Within r2SCAN, Pt5Pb (No. 65) is found to have an average DOS within approximately ±0.4 eV of the Fermi level of 0.793 states/eV per atom.

Within SevenNet-0 (machine-learned potential), Sc3SiS2 (No. 71) is found to have a bulk modulus K of 83 GPa.

NiPtAl4 (P4/mmm) (1 + 1 superlattice) was studied in PBEsol, where its bulk modulus K equals 129 GPa.

Within LDA, TlAgS (No. 129) is found to have a harmonic mean of the directional hole effective masses of 0.648 mₑ.